When a Ga atom (bonded to 4 O; 3.96 Å from the defect) at an O vacancy (charge 0; the missing O was bonded to 3 Ga; nearest metals Ga at 1.4 Å, Ga at 1.5 Å, Ga at 2.1 Å, Ga at 3.2 Å and Ga at 3.3 Å) in Ga-Zn-O in the amorphous phase (Ga:Zn at. ratio 5:1) is calculated with LAK on r2SCAN geometries (remark: such values missed their lab check; a learned potential made the glass), the nuclear quadrupole coupling constant C_Q of ⁷¹Ga is -9.1 MHz.
We ran LAK on tetragonal Ni2YB2C in I4/mmm, no. 139 (r2SCAN structure) and found that its ⟨vF⟩ is 4.47 ×10⁵ m/s.
When H2(ads) → 2 H(ads) on Mo(110) with 10.7 preadsorbed F atoms per nm² (1.12 nm² cell) is calculated with harmonic transition-state theory on RPBE//rev-vdW-DF2 (remark: an adsorbed state may be short-lived; the layer has a lower arrangement that the search missed), the log10(k1/s⁻¹), forward step, T = 200 °C is 9.7, the log10(k1/s⁻¹), forward step, T = 300 °C is 10.3 and the log10(k1/s⁻¹), forward step, T = 400 °C is 10.7.
When gaseous Si(O)H(OH) (name: hydrido(hydroxo)oxosilicon) is calculated with ωB97M-V//ωB97X-D3(BJ) (remark: not checked against measurements), the VIE is 10.98 eV, the adiabatic ionization energy (AIE) is 10.45 eV, the adiabatic electron affinity is 0.46 eV and the VDE (anion) is 1.53 eV.
We ran RPBE on r2SCAN+rVV10 geometries on one Sc atom on unsupported monolayer h-BN with a di-vacancy defect (remark: not checked against measurements; leaving the opening costs more) and found that its out-of-plane migration barrier through the layer from the landing site is 1.01 eV.
When Cu on Ti's site in anatase TiO2 in I41/amd (charge -1, spin 1, about D2d symmetry, nucleus: Cu with 6 O at 1.96 to 1.99 Å, part of the defect and with the most spin) is calculated with PBEsol on HSE06 geometries (remark: transition-metal guests' couplings missed their lab check; the orbital term is left out, and may be large), the dipolar ⁶³Cu hyperfine coupling A_dip (A∥ = A_iso + 2A_dip) is -0.90 MHz.
When the reaction BeF2(g) + e⁻ → BeF⁺(g) + F(g) + 2e⁻ is calculated with PBE0-D3(BJ)//ωB97X-D3(BJ) (remark: not checked against measurements), the thermodynamic threshold energy at 0 K is 16.11 eV.
When tetrakis(ethylmethylamido)hafnium adsorbed on a full inhibitor layer of bis(dimethylamino)dimethylsilane (bound by SiMe2(NMe2)2 + H* → SiC4H12N* + C2H7N; 2.1 per nm²) on OH-terminated amorphous SiO2 (4.1 OH nm⁻²) (1.45 nm² cell) is calculated with rev-vdW-DF2//r2SCAN+rVV10 (remark: not checked against measurements; one patch of a glass that a learned potential made; the slab has a lower form), the non-dissociative adsorption energy (negative if bound) is -0.73 eV.